Computed values

## Lu5Si3 in P63/mcm, neutral Lu vacancy (8-fold site), 32-atom cell, Lu-rich
r²SCAN+D3(BJ)+SOC results
remark: doubtful: it includes the strain energy of another functional's geometry
defect formation energy: 2.59 eV

## CrGaAl2 in I4/mmm, neutral Al-on-Ga antisite, 32-atom cell, from the pure elements
DFT-HSE06 results
remark: doubtful: it includes the strain energy of another functional's geometry
defect formation energy: -0.15 eV

## Ga7P3As2Sb2 in Cm, neutral missing Ga atom (next to 4 Sb), 42-atom supercell, elemental reference states
DFT-HSE06 results
remark: doubtful: it includes the strain energy of another functional's geometry
defect formation energy: 0.98 eV

## NbVC in P3m1, neutral Nb-on-vanadium antisite (site 2 of 3), 36-atom supercell, elemental reference states
optB88-vdW results
remark: doubtful: it includes the strain energy of another functional's geometry
defect formation energy: 0.10 eV

## Ga3P2As in P63mc, neutral As vacancy, 36-atom cell, from the pure elements
MS2 results
remark: doubtful: it includes the strain energy of another functional's geometry
defect formation energy: 3.19 eV

## Lu2Te3 in Fddd, neutral H interstitial, 40-atom host supercell, Te-rich regime
DFT-r2SCAN results
remark: doubtful
defect formation energy: 1.61 eV

## HfTi2Zn3 in P4/mmm, neutral Zn vacancy (next to 8 Ti and 6 Zn), 24-atom cell, from the pure elements
r²SCAN+SOC results
defect formation energy: 2.07 eV

## Mn3WO6 in R3, neutral missing Mn atom (site 2 of 3), 40-atom supercell, elemental reference states
DFT-PBEsol results
defect formation energy: 0.24 eV

## HgGa2S2Se2 in C2, neutral missing Ga atom (site 2 of 2), 35-atom supercell, elemental reference states
DFT-HSE06 results
remark: doubtful: it includes the strain energy of another functional's geometry
defect formation energy: 3.99 eV

## Sr3ScTi2O9 in P-3m1, neutral missing Sr atom (site 2 of 2), 30-atom supercell, elemental reference states
r²SCAN+SOC results
remark: doubtful: it includes the strain energy of another functional's geometry
defect formation energy: 9.93 eV

## Ca2Pt3InGa4 in P-4m2, neutral Pt-on-Ga antisite (site 1 of 3), 30-atom supercell, elemental reference states
DFT-PBEsol results
defect formation energy: 0.88 eV

## Sr3Pd2As3 in P21/m, neutral missing Pd atom, 32-atom supercell, elemental reference states
OFR2 results
remark: doubtful: it includes the strain energy of another functional's geometry
defect formation energy: 0.89 eV

## La2CN3Cl in Cmmm, neutral La vacancy (6-fold site), 28-atom cell, from the pure elements
DFT-r2SCAN results
defect formation energy: 7.14 eV

## PdNi2Si2 in P4/mbm, neutral Si vacancy, 30-atom cell, from the pure elements
PET-OMat-S (machine-learned potential) results
defect formation energy: 1.15 eV

## Pb3SnSe3Te in Amm2, neutral missing Se atom (next to 4 Pb and 2 Sn), 32-atom supercell, elemental reference states
DFT-PBEsol results
defect formation energy: 2.16 eV

## Cu2PdSn in Pmn21, neutral Sn vacancy, 32-atom cell, from the pure elements
DFT-PBEsol results
defect formation energy: 2.20 eV

## Al3PAsSb in P3m1, neutral missing As atom (site 2 of 2), 48-atom supercell, elemental reference states
DFT (LDA) results
remark: doubtful
defect formation energy: 3.47 eV

## Y3TiGa12 in P4/mmm, neutral Ti-on-Y antisite (site 1 of 2), 32-atom supercell, elemental reference states
MACE-MPA-0 (machine-learned potential) results
defect formation energy: 1.13 eV

## Li2BF5 in I41/amd, neutral missing B atom, 32-atom supercell, elemental reference states
r²SCAN-L results
remark: doubtful: it includes the strain energy of another functional's geometry
defect formation energy: 13.32 eV

## HgZn2STe2 in P3m1, neutral Hg vacancy, 24-atom cell, from the pure elements
DFT (LDA) results
remark: doubtful
defect formation energy: 0.44 eV

## Th3N4 in R-3m, neutral N interstitial, 28-atom cell, N-rich
r²SCAN+rVV10 results
remark: doubtful: it includes the strain energy of another functional's geometry
defect formation energy: 1.96 eV

## ScPoBr in Pmmn, neutral Po-on-Br antisite, 24-atom cell, from the pure elements
r²SCAN+D3(BJ) results
defect formation energy: 2.66 eV

## TiMo3S2Se6 in P3m1, neutral missing S atom (site 1 of 2), 48-atom supercell, elemental reference states
MS-PBEl results
remark: doubtful: it includes the strain energy of another functional's geometry
defect formation energy: 3.06 eV

## Y3RhGa3Si2 in P31m, neutral Y self-interstitial, 27-atom supercell, elemental reference states
DFT-PBEsol results
defect formation energy: 5.42 eV